At the r2SCAN level, BaCuSiTe3 (Pc) shows a ρ of 5.26 g/cm^3, an energy relative to competing phases of 9 meV atom⁻¹ and an E$_{coh}$ of 3.70 eV atom⁻¹. In the lab, BaCuSiTe3 (monoclinic) shows a density of 5.444 g/cm³ (from X-ray cell).
According to Boltzmann equation in r2SCAN, LaSe2 (P21/c) has a fractional contribution of intermode tunnelling to κ$_{ph}$ at room temperature from the phonon Boltzmann equation in r2SCAN of 7.32 %, a lattice thermal conductivity anisotropy ratio κ$_{max}$/κ$_{min}$ at room temperature (BTE, r2SCAN) of 1.17, a lattice thermal conductivity along the least conductive direction at room temperature (r2SCAN) of 1.99 W m-1 K-1, a mean relative phonon linewidth at room temperature (BTE, r2SCAN) of 1.46 % and a κ$_{l}$,avg (300 K, phonon BTE, r2SCAN) of 2.21 W m-1 K-1.